Simulation summary

Al dopant occupying the Ge position surrounded by 7 Ti and 2 Si within amorphous Ti₀.₆₂(Si,Ge)0.38 in contact with Si₀.₅Ge₀.₅ (site 6 of sample 4) / r2SCAN meta-GGA / volume added by the dopant 0.812 Å³ / energy left once the dopant is taken out 0.00068 eV / volume change left once the dopant is taken out, in size 0.0095 Å³
Ge jump along Si⁰→Ge→CH₂ (Si³⁺ replaced by Ge, O by CH₂) in SiO₂/Si(110) interface structure G (entry no. 8, r(Si–Si) = 2.37 Å, θ(Si–O–Si) = 130°) strained by +4.0% / PET-MAD (a learned potential) / energy change in the hop -0.130 eV
oxygen on a monolayer of Ir on Pt on Pd(111) at +1.7% strain / r²SCAN (VASP, free layers: 2, k points: 12, layers: 4, spin orbit: False) / O adsorption energy at 1/4 ML -2.52 eV / upright O vibration at 1/4 ML 424 cm⁻¹
Si migration along the Si⁰–Si²⁺–O path at the Si(001)/SiO₂ interface (model A, entry 20, Si–Si = 2.36 Å, ∠Si–O–Si = 139°) / HSE06 (VASP, on relaxed structures, arrangements: 3) / formation energy relative to the atom in crystalline Si 4.15 eV